Calculated properties

The (11-20) surface of La2AgSi3 [P-6m2] (8.4 Å film) was studied in HSE06, where its computed E_gap equals 0.00 eV.
Within HSE06, Ba8CaSe3Te6 [P31m, No. 157] is found to have a computed E_gap of 2.35 eV.
Within HSE06, the (001) face of Ag2ClF2 [Fddd, No. 70] (t_film = 9.5 Å) is found to have a computed E_gap of 0.00 eV.
Within HISS, the (11-20) face of BaSrTe2 [R3m, No. 160] (t_film = 9.4 Å) is found to have a computed E_gap of 2.86 eV.
Within HSE06, BaAl2Ga2O7 [P6_3/m, No. 176] is found to have a computed E_gap of 5.79 eV.
An ultrathin sheet of TaBSe [R-3m, No. 166] (1-layer slab) was studied in rev-vdW-DF2, where its computed E_gap equals 0.00 eV.
Mn2Pt6Ni [Fmmm, No. 69] was studied in r2SCAN (remark: not the ground state), where its computed E_gap equals 0.00 eV.
Within PBEsol+D3(BJ), the (100) face of Al6P5Sb [C2, No. 5] (t_film = 5.9 Å) (remark: doubtful: the gap is so narrow that the bands may be crossed or inverted) is found to have a computed E_gap of 0.11 eV.